Calculated properties

formula	case	theory	result
second transition state in the aqueous oxidation of the Si-Si bond of SiH2-Si on an edge of a ten-atom cage cut from silicon and capped with H, as on a (100) face (a cluster model of silicon) by H2O2 with F⁻	3 further explicit waters, etchant at 1 mol/L, its parts already together, multistep oxidation; at this point: Si-O forms, Si-Si breaks, O-O breaks and H transfer	B3LYP-D4/C-PCM	Si–Si(leaving group) distance 2.485 Å; unsigned wavenumber of the imaginary mode 497 cm⁻¹
the intermediate in the aqueous oxidation of the Si-Si bond of SiF-Si at a corner of a ten-atom cage cut from silicon and capped with H, as on a (111) face (a cluster model of silicon) by H2O2 with F⁻	3 further explicit waters, etchant at 1 mol/L, its parts already together, multistep oxidation; at this point: adduct	B3LYP-D4/C-PCM	Si–Si(leaving group) distance 2.477 Å; new Si–O bond length 1.762 Å; ∠(new bond, bond to LG) 77 degrees
first intermediate in the aqueous cleavage of the Si-Si bond of SiH3-SiH3 (a cluster model of silicon) by OH⁻	6 further explicit waters, etchant at 1 mol/L, associative path; at this point: adduct	B3LYP-D4/C-PCM	Si–Si(leaving group) distance 2.354 Å; new Si–O bond length 1.903 Å; ∠(new bond, bond to LG) 95 degrees
solute SiF3-Si(OH)3 in liquid H2O	prior to attack on the bond marked by the dash	B3LYP-D4/C-PCM	Si–Si(leaving group) distance 2.335 Å
TS-1 of Si-Si bond breaking by the F⁻ anion in the silicon model cluster Si(OH)3-SiF3 in aqueous solution	3 further explicit waters, etchant at 1 mol/L, associative path; at this point: Si-F forms	B3LYP-D4/C-PCM	Si–Si(leaving group) distance 2.344 Å; unsigned wavenumber of the imaginary mode 138 cm⁻¹; interatomic distance r(Si-F) for the developing bond 2.425 Å; bond angle between the attacking and departing groups 173 degrees
first transition state in the aqueous cleavage of the Si-Si bond of Si(OH)3-Si(OH)3 (a cluster model of silicon) by OH⁻	3 further explicit waters, etchant at 1 mol/L, associative path; at this point: Si-O forms	B3LYP-D4/C-PCM	Si–Si(leaving group) distance 2.349 Å; unsigned wavenumber of the imaginary mode 142 cm⁻¹; interatomic distance r(Si-O) for the developing bond 2.414 Å; bond angle between the attacking and departing groups 81 degrees
the transition state in the aqueous cleavage of the Si-Si bond of SiH(SiH3)2-SiH3 (a cluster model of silicon) by water	4 further explicit waters, in pure water, direct path with no adduct; at this point: Si-O forms, Si-Si breaks and H transfer	B3LYP-D4/C-PCM	Si–Si(leaving group) distance 3.040 Å; unsigned wavenumber of the imaginary mode 95 cm⁻¹; interatomic distance r(Si-O) for the developing bond 1.727 Å; bond angle between the attacking and departing groups 80 degrees
intermediate in the aqueous cleavage of the Si-Si bond of Si(SiH3)(OH)2-SiH3 (a cluster model of silicon) by water	4 further explicit waters, in pure water, direct path with no adduct; at this point: with the bond broken and a new group on the center	B3LYP-D4/C-PCM	Si–Si(leaving group) distance 4.277 Å
first intermediate in the aqueous cleavage of the Si-Si bond of SiH(OSiH3)(SiH3)-SiH3 (a cluster model of silicon's native oxide) by water (helped by H3PO4)	3 further explicit waters, etchant at 1 mol/L, associative path; at this point: adduct	B3LYP-D4/C-PCM	Si–Si(leaving group) distance 2.474 Å
second transition state in the aqueous cleavage of the Si-Si bond of Si(OH)3-Si(SiH3)2GeH3 (a cluster model of SiGe) by HF	3 further explicit waters, etchant at 1 mol/L, associative path; at this point: Si-Si breaks	B3LYP-D4/C-PCM	Si–Si(leaving group) distance 3.104 Å; unsigned wavenumber of the imaginary mode 56 cm⁻¹